Task: estimate the r2SCAN meta-GGA result for monoclinic AgCuAuInBi₂ (No. 6) (2 + 2 superlattice).
Answer: mean interatomic distance between gold and its 8 nearest neighbouring atoms 2.911 Å and mean interatomic distance between copper and its 8 nearest neighbouring atoms 2.796 Å